DFT results

crystal & system & functional & remark & result \\
\hline
unsupported (010) nanosheet comprising 6 cationic layers of antipolar Pbca-Hf$_{0.5}$Zr$_{0.5}$O$_2$ & top and bottom each with 2 NH instead of O per 51 Å² cell, alternating atomic layers of Hf and Zr, (hkl) in the 10.0 × 5.2 × 5.1 Å setting & r2SCAN+rVV10 & not checked against measurements; the bare film is only metastable & energy change from the bare film (per O replaced by NH, taking up NH3 and giving off H2O, negative if favorable) 0.906 eV \\
freestanding (011)-oriented ZrO$_2$ thin film 8 cation layers thick, cut from the ferroelectric orthorhombic Pca2_1 phase & P$_s$ along c, 1 × (F⁻ adsorbed on the + face, F replacing O on the − face) per cell of area 38 Å² & r2SCAN+rVV10 & not checked against measurements; the bare film is only metastable & energy change from the bare film (per pair of charges put on the faces, taking up HF and giving off H2O, negative if favorable) -3.853 eV; change in ionisation energy from the bare film (from the bulk band edge, mean of both faces) 1.32 eV \\